r2SCAN+rVV10 gives Pt(MeCp)Me3 adsorbed on bare rutile TiO2(110) (coverage 0.87 per nm², intact) a shortest bond from adsorbate H to surface Ti of 2.38 Å and a largest change in Pt-C bond length on adsorption of -0.033 Å.